DFT results

[r2SCAN on HSE06 geometries] monoclinic hafnium oxide [P21/c], Hf-site Sc neighboring Hf-site Ta, charge +1, spin 1/2, about C1 symmetry, nucleus: O with 3 Hf at 2.04 to 2.18 Å, 2.72 Å from the atom with the most spin: spin density integrated over the atom's Voronoi cell = 0.070 electrons
[r2SCAN on HSE06 geometries] germanium-I, lattice vacancy neighboring F in an interstitial position, at the measured lattice, charge 0, spin 1/2, about Cs symmetry, nucleus: Ge with 4 Ge at 2.45 Å, 6.15 Å from the atom with the most spin (remark: sensitive to the k-mesh): spin density integrated over the atom's Voronoi cell = 0.025 electrons